Formula & Symmetry & Case & Functional & Result \\
\hline
MoVGaC & P-3m1 & - & DFT-r2SCAN & density of states within about 0.2 eV of the Fermi level 0.473 states/eV per atom \\
LaNi2In & Amm2 & - & DFT-PBEsol & density of states within about 0.2 eV of the Fermi level 0.483 states/eV per atom; mean Fermi velocity 3.392 10⁵ m/s; energy relative to the Pmma structure 82.13 meV/atom \\
Fe4CoPdAu2 & I4/mmm & on the lattice of Fe4CoPdNi2 & DFT-PBEsol & density of states within about 0.2 eV of the Fermi level 0.612 states/eV per atom; spin polarisation near the Fermi level -39.88 %; largest spin moment on one atom 2.511 μB \\
Cu7Ag & P-6m2 & under biaxial strain of -0.75% in the (10-10) plane & PBEsol+D3 & density of states within about 0.2 eV of the Fermi level 0.322 states/eV per atom \\
Ag2Au6BiSb & C2 & - & OFR2 & density of states within about 0.2 eV of the Fermi level 0.367 states/eV per atom \\
Sc4NO3 & Pm-3m & - & GAM & density of states within about 0.2 eV of the Fermi level 0.371 states/eV per atom; shear modulus (Hill average) 111.7 GPa; Young's modulus (Hill average) 275.1 GPa; elastic constant C11 341.9 GPa; elastic constant C12 85.41 GPa; elastic constant C44 101.8 GPa \\
Ni3CuSn3 & Cm & - & DFT (LDA) & density of states within about 0.2 eV of the Fermi level 0.519 states/eV per atom \\
MgNb3Ir2NiIn2 & Amm2 & - & DFT-PBEsol & density of states within about 0.2 eV of the Fermi level 0.519 states/eV per atom; shear modulus (Hill average) 77.19 GPa; Young's modulus (Hill average) 203.1 GPa; Poisson's ratio (Hill average) 0.316; longitudinal speed of sound in a polycrystal 5.094 km/s; transverse speed of sound in a polycrystal 2.645 km/s \\